crystal & system & functional & remark & saddle-point energy with respect to the gaseous reactant [eV] \\
\hline
scission of surface-bound Mo(CO)6 into surface-bound Mo(CO)5 and CO on Mo(321) predosed with H to 10.8 atoms/nm² & 1.67 nm² surface supercell & rev-vdW-DF2 & this method missed its lab check on clean surfaces' barriers; the saddle has no imaginary mode on a rigid slab & -3.61 \\
HCOOH* → CHOH* + O* on Ru(0001) at a MeCp precoverage of 1.9 nm⁻² & 1.59 nm² surface supercell & rev-vdW-DF2 & this method missed its lab check on clean surfaces' barriers; any barrier to entering the layer is left out & -0.09 \\